Computed values

optB86b-vdW gives a 5-layer stack of MoS2 in AbA BcB CaC BcB AbA stacking (sites lettered from the bottom, anions in capitals) (remark: not checked against measurements) a fixed lattice constant (a = a<sub>monolayer</sub>) of 3.161 Å, an interlayer E<sub>bind</sub> (per interface) of 25.23 meV/Å^2, a Δφ (electrostatic potential in vacuum, above minus below) of 0.0 mV and a 2D sheet polarization normal to the plane (positive toward the top) of 0.000 pC/m.
DFT (r2SCAN) gives Al-substituted SiGe (F-43m, 3.7% Al occupancy on the Si site, 8.7×10²⁰ cm⁻³) (ordered alloy, neutral dopants in a periodic supercell, undoped r2SCAN lattice parameters, without SOC) (remark: not checked against measurements) a hole Fermi energy measured down from the top of the valence band of 0.317 eV and a conduction band edge energy measured from the Fermi level of 1.025 eV.